DFT results

PBE+D3(BJ) gives FeTaP2I2 [P-6m2] (-0.8% biaxial strain in the (0001) plane) a calculated E$_{g}$ of 0.00 eV.